DFT results

When FeNiCs2O4 [P2_1] is calculated with r2SCAN+U, the atomic volume is 18.1 Å^3/atom.
When calcium zirconium selenide (CaZrSe3) [P6/mmm] is calculated with r²SCAN, the atomic volume is 34.0 Å^3/atom.